Computed values

trigonal ThCu$_{2}$P$_{2}$(0001) on top of rhombohedral Bi$_{2}$Te$_{3}$(0001)
functional: r2SCAN+rVV10 with HSE06 band edges
VBM of ThCu$_{2}$P$_{2}$ relative to Bi$_{2}$Te$_{3}$: 0.641 eV
CBM of ThCu$_{2}$P$_{2}$ relative to Bi$_{2}$Te$_{3}$: 0.728 eV

cubic BaSnO$_{3}$(100) with a cubic YPt$_{3}$(100) overlayer
functional: r2SCAN+rVV10
smallest cross-interface atomic separation: 2.59 Å
interface dipole potential step ΔV: 0.136 eV

film of hexagonal LaCu$_{2}$(10-11) on tetragonal BaTiO$_{3}$(110)
functional: r2SCAN+rVV10 with HSE06 band edges
remark: this method failed a lab check: a barrier's change between two metals on one substrate
n-type Schottky barrier height: 0.0515 eV
p-type Schottky barrier height: 3.23 eV

InGaAs$_{2}$(110)/Er$_{3}$Si$_{5}$ interface
functional: r2SCAN with HSE06 band edges
remark: this method failed a lab check: a barrier's change between two contacts on one III–V crystal; this method failed a lab check: a barrier's change between two nitrides or other such compounds on Si or Ge; 4f levels left out
n-type Schottky barrier height: -0.273 eV
p-type Schottky barrier height: 0.792 eV